DFT results

compound & space group & system & theory & remark & result \\
\hline
all-amorphous SiO₂-on-InGaZnO₄ stack & - & Zn atom (bonded to 5 O at 1.96 to 2.28 Å; 0.3 Å into the amorphous InGaZnO4 from the interface) in a stack & r2SCAN ΔSCF on HSE06 geometries & atoms' shifts narrowly missed their lab check; one small model of the interface & Zn 2p core-level shift with respect to the mean binding energy in the a-InGaZnO₄ interior -0.02 eV \\
freestanding ZrO₂ membrane with (111) faces and 8 cation layers, derived from the centrosymmetric Pbcn polymorph & - & indexed on a 5.0 × 5.6 × 5.2 Å cell, bare & PBEsol on r2SCAN+rVV10 geometries & not checked against measurements & energy of the uncleaved crystal above the bulk monoclinic phase (space group P21/c) 159.5 meV per cation \\
the reaction CH2CHCHCH2* + O* → CH2CHCCH2* + OH* on Rh(211) & - & - & harmonic transition-state theory on RPBE//rev-vdW-DF2 & - & lg(k_f/s⁻¹) at 200 °C, site-normalised, unit coverages -9.7; lg(k_f/s⁻¹) at 300 °C, site-normalised, unit coverages -5.9; lg(k_f/s⁻¹) at 400 °C, site-normalised, unit coverages -3.2; log10 of the backward rate constant in site⁻¹ s⁻¹ at 300 °C and unit coverages 0.8 \\
amorphous In-Ga mixed oxide with a molar In-to-Ga ratio of 3:1 & - & O atom (neighbours Ga at 2.00 Å (which has 5 O), In at 2.09 Å (5 O), In at 2.14 Å (6 O), In at 2.18 Å (5 O)), defect-free, quenched sample 1 & DFT (r2SCAN) & not checked against measurements; a learned potential made the glass & initial-state O 1s binding energy relative to the average for oxygen in the defect-free film 0.30 eV \\
gas-phase dissociative ionization e⁻ + Rh(iPr-amd)(CO)2 → Rh(iPr-amd)(CO)⁺ + CO + 2 e⁻ & - & iPr-amd: N,N'-diisopropylacetamidinato & r2SCAN-D4//ωB97X-D3(BJ) & not checked against measurements & thermochemical onset at 0 K 9.09 eV \\
titanium aluminide & P4/mmm & suspended (111)-oriented film, 0.46 nm in thickness,, indices of the four-atom cell, 2 atomic layers, 300 K, current along [11-2] & PBEsol on rescaled r2SCAN geometries & not checked against measurements; a lower magnetic state may have been missed & G_ball/W (ΔE_F = -0.2 eV) 4.21 G₀/nm; G_ball/W (ΔE_F = -0.1 eV) 4.03 G₀/nm; G_ball/W (ΔE_F = +0.1 eV) 3.95 G₀/nm; G_ball/W (ΔE_F = +0.2 eV) 4.37 G₀/nm \\
amorphous Si3N4 with 4.3 NH2 and 4.3 NH per nm² & - & etch step (*N)3Si(NH2) + HF(g) + NH3(g) → (*N)3SiF + NH3(g) + NH3(g) (HF replacing NH2, with NH3 as the proton's relay), at the Si that starts bonded to N at 1.72, N at 1.75, N at 1.77 and N at 1.77 Å, whose 1.72 Å bond breaks, 1.16 nm² cell & r2SCAN+rVV10 & not checked against measurements; a lower adsorbed state, with the proton already passed, may exist; a proton is already shared or passed in the adsorbed state; one patch of a glass that a learned potential made; one site of one small amorphous model; the surface is metastable, as it has a lower form & co-adsorption energy of the two reactant molecules (negative if bound) -1.56 eV \\
HfSiO₄-covered Si(001) & - & Si atom (bonded to 3 Si at 2.37 to 2.42 Å; 0.0 Å from the defect's centre; 0.2 Å into the Si from the interface) at a Si dangling bond (backed by three Si) (charge -1; 0.2 Å into the Si from the interface) in a stack & PBEsol ΔSCF on HSE06 geometries & atoms' shifts narrowly missed their lab check; one small model of the interface; the frozen core made Si's shifts 12% too large in test molecules & Si 2p core-level shift relative to the same atom in the defect-free structure -1.16 eV; contribution of initial-state effects to the silicon 2p XPS shift compared with the same atom without the defect -0.89 eV; screening part of the defect-induced Si 2p core-level shift (same atom, with vs. without the defect) -0.27 eV \\
gas-phase reaction SiH3(OPh) → SiH2 + phenol & - & - & r2SCAN-D4//PBE0-D3(BJ) & not checked against measurements; the saddle lies below the separated products & one-step enthalpic barrier at 298 K 310.8 kJ mol⁻¹ \\
O⁻ production by DEA to gas-phase CrO₂(OH)₂ with CrO(OH)₂ as the neutral fragment & - & - & ωB97M-V//ωB97X-D3(BJ) & not checked against measurements; unsure, as CCSD(T) disagrees; the double hybrid and the other functionals disagree & thermochemical onset at 0 K 2.36 eV \\
the gas-phase dissociative ionization e⁻ + SbO2Cl → SbO2⁺ + Cl + 2 e⁻ & - & - & r2SCAN-D4//ωB97X-D3(BJ) & not checked against measurements; a ground state's spin is unsure & thermochemical onset at 0 K 12.59 eV \\
reaction Mo(PF3)6(g) + Si2Cl6(g) + 3 H2(g) → MoSi2(s) + 6 PF3(g) + 6 HCl(g) & - & - & ωB97M-V with measured sublimation enthalpies and rev-vdW-DF2's formation energy of the solid & this method missed its lab check & enthalpy of reaction at 298 K 5.19 eV \\
amorphous In-Ga oxide (In:Ga = 2:1) & - & O atom (neighbours Ga at 1.85 Å (which has 4 O), Ga at 1.86 Å (3 O), In at 2.14 Å (5 O); 3.01 Å from the defect) at an O vacancy (charge +1; the missing O was bonded to 1 In and 2 Ga; nearest metals Ga at 2.1 Å, Ga at 2.5 Å, In at 2.6 Å, In at 3.3 Å and Ga at 3.3 Å) & LAK on r2SCAN geometries & a learned potential made the glass; it may ionize in a larger cell; this form is never the stable one in HSE06 & s-orbital spin population in the atom's PAW sphere 0.008 electrons; l = 1 projected spin population in the atom's PAW augmentation sphere 0.034 electrons \\
Cu & Fm-3m & P-P pair (P on Cu's site), 108-site supercell, 3.11 Å apart, on lattice sites 2.53 Å apart, sharing 4 host neighbours & DFT (r2SCAN) & this method missed its lab check on indium's pairs in Cu and Ag & binding energy (positive for attraction) -0.092 eV \\
Pca2₁ Hf₀.₅Zr₀.₅O₂ with 18.8% Ce on the cation sites & - & stress-free, one quasi-random Hf13Zr13Ce6O64 cell & DFT (r2SCAN) & - & ⟨ε^S⟩, static relative permittivity 28.2; static dielectric constant along the long a axis at fixed strain 23.6; κ along b (static, fixed strain) 29.0; κ along the polar axis c (static, fixed strain) 32.1 \\
amorphous InGaZnO₄ with a low mass density of 4.75 g cm⁻³ & - & O atom (bonded to 2 Ga and 1 Zn; 2.86 Å from the defect) at an O vacancy (charge 0; the missing O was bonded to 2 Ga and 1 Zn; nearest metals Zn at 1.3 Å, Ga at 1.6 Å, Ga at 1.7 Å, Ga at 3.5 Å and In at 3.8 Å) & HSE06 on r2SCAN geometries & such values missed their lab check; a learned potential made the glass & ¹⁷O quadrupole coupling constant (C_Q) 5.67 MHz \\
α-cristobalite SiO2(101) with 4.9 single silanols per nm² & - & reaction O-AlMeCl* + H2O → O-AlCl(OH)* + CH4 (co-reactant's ligand exchange; following O-H* + AlMe2Cl → O-AlMeCl* + CH4; the grafted Al is bonded to one O and one OH of the surface), 1.63 nm² cell & HSE06-D3(BJ)//r2SCAN+rVV10 & not checked against measurements & adsorption energy before reaction (negative if bound) -1.10 eV; energy change on going from the separated reactants to the separated products -1.37 eV; energy of the separated products relative to the separated reactants, at the best site found -1.55 eV; reaction energy excluding product desorption (separated reactants to adsorbed products) -1.55 eV; E_des (product) 0.17 eV \\
SiH3CH3 adsorbed on Si-terminated C49-TiSi2(021) (axes a < c < b) & - & - & rev-vdW-DF2 & this method missed its lab check on binding energies & harmonic ΔG_ads at 200 °C, 10 Pa 0.79 eV; harmonic ΔG_ads at 300 °C, 10 Pa 1.01 eV; harmonic ΔG_ads at 400 °C, 10 Pa 1.23 eV \\
indium(III) phosphide & F4̄3m & under a constant hydrostatic pressure of 4 GPa, in tension along [100], other stresses relaxed, stress and strain counted from the hydrostatic state & DFT (r2SCAN) & not checked against measurements; approximate; only a few wavevectors were tested & elastic-instability-limited theoretical strength (true stress) 20.2 GPa; engineering strain at which the crystal first becomes unstable in tension 25.0 % \\
N-Si2 dangling bond near the polar GaN/Si₃N₄ interfaces & - & 5.5 Å into the amorphous Si3N4 from interface 1, the Ga face, (0001), of GaN against Si3N4, total charge 0, reaction: N• + H2 → N-H + H & LC-ωPBE & one path at one site in one model; an end point may not be fully relaxed; more than one step, with one saddle converged; not checked against measurements & energy barrier from the initial state to the transition state 0.10 eV \\
amorphous Al2O3 with 7.2 OH per nm² & - & H2O adsorbed on a full inhibitor layer of ethanol (bound by EtOH + OH* → C2H5O* + H2O; 5.4 per nm²), 1.11 nm² cell, gas at 10 Pa & transition-state theory on ωB97M-V//r2SCAN+rVV10 & r2SCAN+rVV10 missed its lab check on layers' densities and losses; one patch of a glass that a learned potential made; the reference surface relaxed to a lower form; the slab has a lower form & log10 θ_eq of the intact molecule at 250 °C, neglecting reactions -4.3 \\
3C-SiC (F-43m) with B on 3.12% of the Si sites (1.5×10²¹ cm⁻³) & - & periodic array of neutral dopants, at the undoped r2SCAN lattice, no spin-orbit coupling & LAK on r2SCAN geometries & the same calculation in HSE06 missed its lab check & hole effective mass from the plasma frequency 0.710 m_e; bare free-carrier plasmon energy 1.71 eV \\
slab model of the tetragonal HfO₂ (101) surface (P42/nmc, free-standing, 6 cation layers) & - & indexed on a 3.6 × 3.6 × 5.2 Å cell, 1×2 cell, bare, doped with 1 Si for Hf per 89 Å² cell, dopants in the second cation layer & r2SCAN+rVV10 & not checked against measurements; the k-mesh can miss a band edge & depth of the valence band maximum below the vacuum level of the face near the dopants 7.23 eV; ionization potential on the side away from the dopants 7.24 eV; E_EA at the dopant-side face 2.33 eV; electron affinity (EA) at the face farther from the dopants 2.34 eV; calculated band gap (counting any surface states) 4.90 eV \\
monoclinic HfO2 & P21/c & W on Hf's site next to a vacancy of O, in its lowest form at each charge & hybrid DFT (HSE06) & the supercell may bias an open shell's anisotropy; not checked against measurements & ΔE_form at ε_vol = -1.5% (hydrostatic), q = -1, E_F at VBM 5 meV; ΔE_form at ε_vol = +1.5% (hydrostatic), q = -1, E_F at VBM 12 meV; E_form(ε_biax = -2%) − E_form(ε_biax = 0), (001) plane, q = -1, E_F = E_V -16 meV; E_form(ε_biax = +2%) − E_form(ε_biax = 0), (001) plane, q = -1, E_F = E_V -13 meV; change in defect formation energy at -1% strain under uniaxial stress along [100], charge state -1, Fermi level at the VBM 55 meV; change in defect formation energy at +1% strain under uniaxial stress along [100], charge state -1, Fermi level at the VBM -54 meV \\